Hf3ZrO2 (C2/m)
functional: DFT-PBEsol
density of states within about 0.4 eV of the Fermi level: 0.407 states/eV per atom

Pd2TeSe3 (Pc, no. 7), under biaxial strain of -1.5% in the (010) plane
functional: EV93
density of states within about 0.4 eV of the Fermi level: 0.581 states/eV per atom

Sc-Co-Ni-Zn compound Sc2CoNiZn2 (Pmna, no. 53)
functional: DFT-r2SCAN
density of states within about 0.4 eV of the Fermi level: 0.731 states/eV per atom
energy relative to the Pmma order: -0.666 meV/atom

Sc3SbTe2 (C2/m, no. 12), ordered, space group C2/m
functional: vdW-DF2
density of states within about 0.4 eV of the Fermi level: 0.729 states/eV per atom

Mn-Au compound MnAu5 (Pmmn, no. 59)
functional: DFT (LDA)
density of states within about 0.4 eV of the Fermi level: 0.390 states/eV per atom
spin polarisation near the Fermi level: -31.22 %
largest spin moment on one atom: 3.814 μB

Sn3VS2Se6 (P3m1, no. 156)
functional: rev-vdW-DF2
density of states within about 0.4 eV of the Fermi level: 0.344 states/eV per atom
spin polarisation near the Fermi level: 61.90 %
largest spin moment on one atom: 1.434 μB

Ta2Ir5RuGe4 (tantalum iridium ruthenium germanide) (I4/mmm, no. 139)
functional: vdW-DF2
density of states within about 0.4 eV of the Fermi level: 0.461 states/eV per atom

TiWS2Se2 (P-3m1), +1% biaxial strain in the (0001) plane, other dimensions held
functional: HSE06+D3(BJ)
density of states within about 0.4 eV of the Fermi level: 0.159 states/eV per atom
energy relative to the unstrained cell: 2.959 meV/atom
mean in-plane stress, positive in tension: 2.513 GPa